First-principles data

La2FeZnC (space group P4/mmm) by HSEsol -> bulk elastic modulus 99 GPa